DFT results

| crystal | symmetry | case | method | remark | result |
|---|---|---|---|---|---|
| C | Fd-3m | Au on C's site, charge -1, spin 1, about C3v symmetry, nucleus: C with 4 C at 1.52 to 1.55 Å, 3.94 Å from the atom with the most spin, mean of 6 alike | r2SCAN on HSE06 geometries | in a test radical the isotropic part was over 25% off the all-electron value | isotropic HFCC for ¹³C 20.2 MHz; b(¹³C) (where A∥ = a + 2b) 1.89 MHz |
| 4H-carborundum | - | Cd dopant on a Si site (Cd(Si)), 4H polytype, charge +1, spin 3/2, on the hexagonal site of Si, about C3v symmetry, nucleus: C with 3 Si at 1.86 Å and 1 Cd at 2.18 Å, with the most spin, mean of 4 alike | DD-PBE0 on HSE06 geometries | - | isotropic HFCC for ¹³C 9.73 MHz; b(¹³C) (where A∥ = a + 2b) 12.5 MHz; net spin within the atom's Voronoi cell 0.427 electrons |